DFT results

Q: What does WC give for CdHgZn4Se2Te4 (space group P2)?
A: The DOS within ~0.4 eV of EF is 0.064 states/eV per atom.

Task: estimate the DFT (PBEsol) result for Cu₂Ta (space group Fmmm) (remark: doubtful: it relaxed to a cell whose proportions differ from the given one's by over 8%).
Answer: DOS within ~0.4 eV of EF 0.723 states/eV per atom, Voigt–Reuss–Hill shear modulus 51.81 GPa, E_VRH 142.1 GPa, maximum phonon frequency at Γ (simulation cell) 230.8 cm^-1, Voigt-Reuss-Hill Poisson ratio ν_VRH 0.371 and longitudinal acoustic velocity (polycrystalline average) 4.474 km/s